DFT results

Al-decorated bcc Mo Σ11(332)[1-10] symmetric tilt GB, solute coverage 1.07 atoms/nm² by RPBE (remark: the same calculation in r2SCAN missed its lab check) => min. E_seg, E(most stable segregation site) − E(most stable site in bulk Mo) -0.12 eV